Computed values

r2SCAN+rVV10 gives the reaction SiH3(NiPr2) → SiH3* + NiPr2* (dissociative adsorption) on tungsten (110) surface with half a monolayer of oxygen adsorbed in three-fold hollows in a (2×1) pattern (1.13 nm² cell) a TS bond length of the Si–N bond that is cleaved of 2.35 Å and a lower-bound estimate of the transition structure's imaginary frequency of 93 cm⁻¹. r2SCAN predicts that (111) cleavage through a layer of substitutional Pt on Ir sites in iridium (Ir) (space group Fm-3m) (3.91 Pt per nm² or 1 per 4 primitive cells of the plane, neutral cell, cut between atomic planes 2.22 Å apart, with Pt in the crystal before cleaving) has a QTAIM atomic charge q(Pt) of -0.15 e, a nearest Pt–Ir separation of 2.718 Å and a dilation normal to the plane of the sheet of 0.05 Å. PBEsol gives a single Fe adatom on Os(0001) (remark: the same calculation in r2SCAN+rVV10 missed its lab check on metal adatoms) an adatom binding energy relative to the free atom (negative = bound) of -5.145 eV. HSE06 on r2SCAN geometries predicts that an O atom (bonded to 4 In; 2.75 Å from the defect) at interstitial H (charge +1; as a hydroxyl; nearest metals Zn at 2.6 Å, In at 2.7 Å, In at 3.0 Å, In at 3.0 Å and In at 3.0 Å) in amorphous InGaZnO_x (In/Ga/Zn molar ratio 2/1/1) (remark: such values missed their lab check; a learned potential made the glass; includes a lasting rearrangement of the glass) has a nuclear quadrupole coupling constant C_Q of ¹⁷O of -2.85 MHz. DD-PBE0 on HSE06 geometries predicts that Si-site Hg in zinc-blende SiGe (space group F-43m) (an ordered alloy, charge +1, spin 3/2, about Td symmetry, nucleus: Ge with 3 Si at 2.38 Å and 1 Hg at 2.59 Å, 2.59 Å from the atom with the most spin, mean of 4 alike) (remark: the ground state is unsure; probably depends on the cell's size; sensitive to the k-mesh; the isotropic part lacks core polarization) has a ⁷³Ge isotropic HF parameter a of -3.43 MHz and an anisotropic ⁷³Ge hyperfine coupling constant b (A∥ = a + 2b) of -3.51 MHz. HSE06 (partly with r2SCAN force constants) + T-matrix predicts that Si-site Zr in beta-trisilicon tetranitride (space group P6_3/m) (neutral) (remark: not checked against measurements; this method makes the pure crystal's conductivity far too high) has a first (lowest) phonon-scattering resonance frequency, from phase shifts, whether sharp or broad of 4.0 THz. r2SCAN with semicore states predicts that an In atom (bonded to 6 O at 2.07 to 2.30 Å) in amorphous InGaZnO_x (In/Ga/Zn molar ratio 2/1/2) (defect-free, quenched sample 7) (remark: such values missed their lab check, which had only other elements; a learned potential made the glass) has a ¹¹⁵In quadrupolar coupling constant C_Q of -141 MHz. DD-PBE0 on HSE06 geometries gives Y-site Co in cubic yttrium(III) oxide (space group Ia-3) (charge -2, spin 1, on the Y site with 6 O at a mean 2.28 Å, about C1 symmetry, nucleus: Y with 6 O at 2.23 to 2.36 Å, 3.27 Å from the atom with the most spin) a N↑ − N↓ in the atom's Voronoi cell of -0.034 electrons. RPBE on rescaled rev-vdW-DF2 geometries gives substitutional Ag at the Ti site 4.6 Å below the Si/Ti-terminated C54-TiSi2(131) surface (axes a < b < c) (remark: the same calculation in rev-vdW-DF2 missed its lab check on pure metals) a reaction energy ΔE for host + Ag(s) → Ag-substituted host + Ti(s) of 2.98 eV. ωB97M-V//ωB97X-D3(BJ) predicts that the gas-phase dissociative ionization e⁻ + W(CO)4(PMe3) → W(CO)4⁺ + PMe3 + 2 e⁻ (remark: not checked against measurements; far from the other functionals) has a reaction threshold energy from thermochemistry at 0 K of 9.99 eV. r2SCAN predicts that near-interface As vacancy in Al2O3/In0.5Ga0.5As(110) (0.6 Å into the In0.5Ga0.5As from interface 1, the upper (110) face of In0.5Ga0.5As against Al2O3, at a site bonded to 1 Al + 2 Ga + 1 In) (remark: one site in one model; includes a wider rearrangement of the stack; not converged with the cell's size; the same calculation in HSE06 missed its lab check) has a +1/-1 trap level above the In0.5Ga0.5As valence band edge of 0.14 eV. r2SCAN+rVV10 predicts that the reaction AsH3(g) + CH3* → AsH2* + CH4(g) (exchange with a surface group; the molecule's H atom bonds to the surface group's C atom, and the rest of the molecule stays on the surface) at a surface Ga atom on otherwise clean (110)-oriented GaAs surface (a neighbouring As bears H, 1.35 nm² cell) has a transition-state interatomic distance of the H–C bond made in the reaction of 1.44 Å, a TS bond length of the As–H bond that is cleaved of 1.81 Å, a TS bond length of the Ga–C bond that is cleaved of 2.16 Å and a lower-bound estimate of the transition structure's imaginary frequency of 1148 cm⁻¹.